| Crystal | Space group | Method | Result |
|---|---|---|---|
| tetragonal zirconium monotelluride(001) surface | P4/nmm | r²SCAN | surface energy 0.09 J/m2 |
| AgZn3Pd(PO4)3 | C2/c | r2SCAN+rVV10 | bulk modulus 144 GPa |